crystal; symmetry; case; functional; result
B1-MoN; Fm-3m; -; PET-OMAD-S (machine-learned potential); ΔE relative to P63/mmc 385.2 meV atom⁻¹
beta-Sn3N4; -; under biaxial strain of -2% in the (0001) plane; PBE; atomic volume 16.7 Å^3/atom
Mn2NiCdSb2; R3m; -1% biaxial strain in the (10-10) plane; PBEsol; calculated band gap 0.00 eV
ZrSnS2Se2; -; 2D slab; HSE06; VBM depth below vacuum 6.34 eV